At the PBEsol level, Sn2CdMgO6 (R3, rhombohedral) (at 16 GPa) shows a mean electron mass of 0.24 m_e.
At the LDA level, PdMnTe2 (P-3m1, trigonal) (-1.5% uniaxial strain along [0001]) shows a net moment of 0.87 μB/atom.
At the LAK level, a 2D slab of BiSbI6 shows a calculated smallest direct gap of 2.760 eV.
According to PBEsol, Ta2C (R-3m, rhombohedral) has a density of states within about 0.2 eV of the Fermi level of 0.610 states/eV per atom and a mean Fermi velocity of 3.839 10⁵ m/s.
At the PBEsol level, TaAlN2O (C2/m, monoclinic) shows a lowest optical phonon at the zone centre (negative if imaginary) of -70.57 cm⁻¹.
At the HSE03 level, In3Ga2As5 (I-4m2) shows a calculated band gap of 0.20 eV.
According to PBE+D3(BJ), InGaSe2 (P-6m2) (on the lattice of InGaS2) has a mean distance to the nearest neighbour of 2.507 Å and a mean distance from the Se site to its 3 nearest neighbours of 2.519 Å.
According to MACE-MPA-0 (machine-learned potential), InAlO3 (R32) has a bulk modulus of 186 GPa.